1. ZrPtGe (#62): r2SCAN meta-GGA bulk modulus 182 GPa
2. SmAgAs2 (#62): r2SCAN meta-GGA bulk modulus 83 GPa
3. La4AuSe2S (#10): r2SCAN+rVV10 bulk modulus 72 GPa
4. Mg2Pd5As2 (#123): r2SCAN meta-GGA bulk modulus 112 GPa
5. Nb5SnB2 (#140): r2SCAN meta-GGA bulk modulus 198 GPa
6. Y3Mg3Zn2Ga (#189): r2SCAN meta-GGA bulk modulus 60 GPa
7. CrS2 (#227): r2SCAN meta-GGA bulk modulus 49 GPa
8. Ta2WSi2 (P4/mbm): r2SCAN meta-GGA bulk modulus 241 GPa
9. Sc2Mg2Ru (#139): r2SCAN meta-GGA bulk modulus 65 GPa
10. Zr2TaPt (P4/mmm): r2SCAN meta-GGA bulk modulus 158 GPa
11. ZnAl2S4 (#111): r2SCAN meta-GGA bulk modulus 59 GPa
12. CaMgSe2 (#123): r2SCAN meta-GGA bulk modulus 58 GPa